DFT results

| Formula | Case | Theory | Remark | Result |
|---|---|---|---|---|
| clean AlN(10-10) slab | surface N atom (bonded to 3 Al, and to Si of the adsorbate; 0.2 Å above the adsorbate-free surface's top heavy atom) beside reacted SiMe3(NHSiMe3) (split into C5H16NSi2 (on Al and N) and CH3 (on Al)), coverage 0.59 per nm² | PBEsol ΔSCF on r²SCAN+rVV10 geometries | its lab check passed, but had no case like this; other products may be lower | binding energy Eb of the nitrogen 1s level with respect to the vacuum level of the surface without adsorbates (calibrated to one measured line) 402.17 eV; N 1s core-level shift with respect to the substrate line 0.81 eV |
| β-Si3N4(0001) slab terminated by 6.0 OH and 6.0 NH per square nanometer of surface | N atom (in C16H40N4Ta, which has no bond to the surface; bonded to 2 C and Ta; one of 2 alike) of reacted Ta(NtBu)(NEt2)3 (turned into C16H40N4Ta (with H from the slab, with no bond to the surface)), coverage 0.67 per nm² | r²SCAN ΔSCF on r²SCAN+rVV10 geometries | its lab check passed, but had no case like this; the surface is metastable, as it has a lower form; other products may be lower | binding energy Eb of the nitrogen 1s level with respect to the vacuum level of the surface without adsorbates (calibrated to one measured line) 403.95 eV; N 1s core-level shift with respect to the substrate line 1.12 eV; initial-state contribution to the N 1s core-level shift relative to the substrate peak 1.00 eV; final-state contribution to the N 1s core-level shift relative to the substrate peak 0.12 eV |
| bare GaN(10-10) | surface N atom (bonded to 3 Ga, and to Ti of the adsorbate; 0.1 Å below the adsorbate-free surface's top heavy atom; one of 2 alike) beside intact adsorbed TiCl4, coverage 1.01 per nm² | r²SCAN ΔSCF on r²SCAN+rVV10 geometries | its lab check passed, but had no case like this; partly dissociated, with a bond stretched by over 18% | binding energy Eb of the nitrogen 1s level with respect to the vacuum level of the surface without adsorbates (calibrated to one measured line) 401.84 eV; N 1s core-level shift with respect to the substrate line 0.05 eV; initial-state contribution to the N 1s core-level shift relative to the substrate peak 0.20 eV; final-state contribution to the N 1s core-level shift relative to the substrate peak -0.15 eV |
| (0001) face of wurtzite-structure ZnO after hydroxylation, carrying 5.6 OH bridges per nm² | N atom (in C2H7GaNO; bonded to 2 C and Ga, and to Zn of the surface) of the adsorbed product of the step O-Ga(NMe2)2* + H2O → O-Ga(NMe2)(OH)* + HNMe2 (earlier: Ga(NMe2)3 monomer binds at O-H and loses NMe2 as HNMe2), coverage 0.92 per nm² | HSE06 ΔSCF on r²SCAN+rVV10 geometries | its lab check passed, but had no case like this; the slab has an unscreened polarization field; the slab's own field lowers the top's lines by roughly 0.2 eV against the substrate's; the product may have lower forms | binding energy Eb of the nitrogen 1s level with respect to the vacuum level of the surface without adsorbates (calibrated to one measured line) 401.77 eV |
| TiN(111), with a full layer of NH in the places of the next N | surface N atom (bonded to 2 H and 3 Ti; donating an H bond to Br; 0.2 Å above the adsorbate-free surface's top heavy atom) beside reacted HBr (split into Br (with no bond to the surface) and H (on N)), coverage 1.08 per nm² | r²SCAN ΔSCF on r²SCAN+rVV10 geometries | its lab check passed, but had no case like this; an idealized termination; other products may be lower | N 1s binding energy (referenced to the Fermi level, calibrated to one measured line) 397.78 eV; N 1s core-level shift with respect to the substrate line 0.56 eV; initial-state contribution to the N 1s core-level shift relative to the substrate peak -0.49 eV; final-state contribution to the N 1s core-level shift relative to the substrate peak 1.05 eV |
| clean c-TaN(100) with a distorted structure | N atom (bonded to H and 2 C, and to Ta of the surface) of intact adsorbed HNMe2, coverage 0.65 per nm² | PBEsol ΔSCF on r²SCAN+rVV10 geometries | its lab check passed, but had no case like this; the thin slab distorts; the surface is metastable, as it has a lower form; the slab is probably too thin, so it may be 0.4 eV off | N 1s binding energy (referenced to the Fermi level, calibrated to one measured line) 401.12 eV; N 1s core-level shift with respect to the substrate line 2.48 eV |
| monoclinic HfO2 (-111) surface after fluorination (18.3 × 10¹⁴ F atoms/cm²) | N atom (bonded to 3 Si) of intact adsorbed trisilylamine, coverage 0.76 per nm² | HSE06 ΔSCF on r²SCAN+rVV10 geometries | its lab check passed, but had no case like this; the surface is metastable, as it has a lower form; a bond of the surface opens | binding energy Eb of the nitrogen 1s level with respect to the vacuum level of the surface without adsorbates (calibrated to one measured line) 403.74 eV |
| pristine (010) facet of Pnma NiSi (smallest lattice constant b) | N atom (bonded to 2 C and Si, and to Si of the surface) of intact adsorbed SiH3(NEt2), coverage 0.89 per nm² | RPBE ΔSCF on r²SCAN+rVV10 geometries | its lab check passed, but had no case like this; the thin slab distorts; the surface is metastable, as it has a lower form | N 1s binding energy (referenced to the Fermi level, calibrated to one measured line) 399.83 eV |
| α-cristobalite SiO2(101) slab with single (Q3) silanols at a coverage of 4.9 nm⁻² | N atom (in a molecule with no bond to the surface; bonded to 2 H and N; accepting an H bond from O) of intact adsorbed MeNHNH2, coverage 0.61 per nm² | r²SCAN ΔSCF on r²SCAN+rVV10 geometries | its lab check passed, but had no case like this | binding energy Eb of the nitrogen 1s level with respect to the vacuum level of the surface without adsorbates (calibrated to one measured line) 406.45 eV |